First-principles data

NbTaLi2O6 (space group R3) by HSE06@PBE -> theoretical minimum vertical band gap 5.471 eV
PbHfSi4N8 (space group Pm) by DFT-PBEsol -> CBM effective mass 0.50 m_e
L10 HgPd, (001)-plane biaxial strain: +4.5%, cell clamped out of plane by DFT-PBE -> DOS within ~0.2 eV of EF 0.383 states/eV per atom, mean carrier speed at the Fermi energy 7.426 10⁵ m/s, elastic strain energy 47.11 meV atom⁻¹, half-trace of the in-plane stress tensor (compression negative) 8.127 GPa
BiAg3 (space group P-6m2) by DFT-r2SCAN -> DOS within ~0.2 eV of EF 0.346 states/eV per atom, mean carrier speed at the Fermi energy 9.365 10⁵ m/s
GaZn3Ni3Sb (space group Amm2) by DFT-PBEsol -> formation energy -0.07 eV per atom
MoCSi (space group I4mm) by DFT-PBEsol (remark: doubtful: the cell is unstable against strain in DFT) -> second-order elastic constant C11 339.1 GPa, second-order elastic constant C12 34.12 GPa, second-order elastic constant C13 56.59 GPa, second-order elastic constant C33 232.7 GPa, second-order elastic constant C44 -111.2 GPa
Ba2SrHf3O9 (space group P4/mmm) by DFT-PBEsol -> volume per atom 14.1 Å³/atom
ThAu2 (space group P6/mmm), at 4.5 GPa by AM05 -> DOS within ~0.2 eV of EF 0.583 states/eV per atom, mean carrier speed at the Fermi energy 5.125 10⁵ m/s